First-principles data

HfCoGe (Pnma), (210) facet by r²SCAN → surface energy σ 1.96 J m⁻²